Crystal, Theory, Ideal work of separation [J m⁻²], Shortest nearest-neighbor distance across the interface [Å], Interfacial dipole [eV]
P42/mnm TiO2(101) on P21 Te2O5(001), r2SCAN+rVV10, 1.42, 1.89, -0.515
"Fm-3m SrO(100) on P-3m1 Hf2N2S(0001), fit 2", r2SCAN+rVV10, 1.04, 1.99, -3.43